Within r2SCAN+rVV10, TlCu3O2 [P-3m1] is found to have a magnetization M of 0.00 Bohr magnetons per atom.
Th2Ge2As [I4/mmm] was studied in r2SCAN+rVV10, where its magnetization M equals 0.00 Bohr magnetons per atom.
anion-initiated CdS on Ga3InAs4 under +0% strain was studied in r2SCAN (remark: positive if it keeps its carrier in the second material), where its valence band offset equals 0.808 eV and its CBO equals 0.279 eV.
Within r2SCAN+rVV10, ThSb2 (thorium diantimonide) [P4/nmm] is found to have a magnetization M of 0.00 Bohr magnetons per atom.